orthorhombic Sc3GaO (space group Cmcm, #63)
functional: r2SCAN+rVV10
average volume per atom: 16.5 Å³ per atom